Simulation summary

- Cu2O (space group Pn-3m), +1% biaxial strain in the (111) plane: PBE0 (remark: doubtful: it includes the strain energy of another functional's geometry) strain energy 0.721 meV atom⁻¹
- orthorhombic La3ReO8 (lanthanum rhenium oxide) (space group No. 63), uniaxial strain ∥ [100]: +1%, transverse dimensions constant: MACE-MPA-0+D3(BJ) (machine-learned potential) strain energy 0.938 meV atom⁻¹, uniaxial stress (tension positive) 2.093 GPa
- open-framework silicon (Si24) (space group No. 63), (001) biaxial strain, ε = -0.75%: spline MEAM (force field) strain energy 1.792 meV atom⁻¹, mean in-plane stress σ∥ (positive = tensile) -1.805 GPa
- orthorhombic ordered In0.4Ga0.6Sb (space group No. 44), -1.2% uniaxial strain parallel to [100]: DFT (r2SCAN) strain energy 1.105 meV atom⁻¹, uniaxial stress (tension positive) -0.918 GPa